Computed values

In4Al4N2AsP5 (#44) by PBEsol -> ΔEf -0.31 eV per atom